trigonal LiNbO3, bismuth-for-niobium substitution, μ_i = μ_i(pure element) for every species by r²SCAN with HSE06 band edges (remark: not checked against measurements) => defect formation enthalpy with the Fermi energy at midgap 7.56 eV, most stable charge state with the Fermi level at midgap 0.00 e
MgZnSe2 in P-4m2, #115, oxygen at an interstitial site, ordered alloy, elemental reference states for all atomic chemical potentials by rev-vdW-DF2 with HSE06 band edges (remark: a lower state may be missing; not checked against measurements) => defect formation enthalpy with the Fermi energy at midgap -0.89 eV, most stable charge state with the Fermi level at midgap 0.00 e
tetragonal perovskite BaTiO3, nickel at an interstitial site, μ_i = μ_i(pure element) for every species by HSE (remark: the perfect host is probably unstable at 0 K; a lower state may be missing; a hybrid suits this metal reservoir poorly; not checked against measurements) => defect formation enthalpy with the Fermi energy at midgap 0.42 eV
Ga3AlP4 in P-43m, Pd on Al's site, an ordered alloy, in the growth that favours it most, with chemical potentials relative to the elements of -0.74 eV for Pd and -1.12 eV for Al by r²SCAN with HSE06 band edges (remark: not checked against measurements) => defect formation enthalpy with the Fermi energy at midgap 2.08 eV
Zn4SeS3 in P-43m, #215, ruthenium-for-zinc substitution, ordered alloy, elemental reference states for all atomic chemical potentials by HSE (remark: a hybrid suits this metal reservoir poorly; not checked against measurements) => defect formation enthalpy with the Fermi energy at midgap 2.89 eV, most stable charge state with the Fermi level at midgap 0.00 e, defect formation energy ΔH_D,q (q = +2, E_F = E_V) 1.31 eV, defect formation energy ΔH_D,q (q = +1, E_F = E_V) 1.78 eV, defect formation energy ΔH_D,q (q = 0, E_F = E_V) 2.89 eV, defect formation energy ΔH_D,q (q = -1, E_F = E_V) 4.96 eV
MgZn7Se8 in F-43m, Sc on Mg's site, an ordered alloy, with the pure elements as reservoirs by rev-vdW-DF2 with HSE06 band edges (remark: not checked against measurements) => defect formation enthalpy with the Fermi energy at midgap -0.51 eV, most stable charge state with the Fermi level at midgap 1 e
BiSbTe3 in P2/m, #10, tantalum at an interstitial site, ordered alloy, elemental reference states for all atomic chemical potentials by r²SCAN+rVV10 with HSE06 band edges (remark: an unsure finite-size correction; a lower state may be missing; not checked against measurements) => defect formation enthalpy with the Fermi energy at midgap 1.60 eV, most stable charge state with the Fermi level at midgap 3 e
MgAl2O4 spinel in Fd-3m, Ta on Mg's site, with the pure elements as reservoirs by r²SCAN with HSE06 band edges (remark: an unsure finite-size correction; not checked against measurements) => defect formation enthalpy with the Fermi energy at midgap 3.34 eV, most stable charge state with the Fermi level at midgap 3 e